| Compound | Symmetry | Functional | AFQMC equilibrium volume [Å³/atom] | Volume correction ΔV/V from AFQMC [%] | Bulk modulus K calculated with AFQMC [GPa] |
|---|---|---|---|---|---|
| monoclinic ordered Sr$_{0.5}$Ca$_{0.5}$O$_{2}$ | C2/m | AFQMC on the volume (with the RPA's size correction) | 12.93 | -0.2 | 82.8 |
| orthorhombic Ba$_{2}$SeO$_{5}$ | Fmm2 | AFQMC on the volume (with the RPA's size correction) | 17.13 | -2.2 | 45.1 |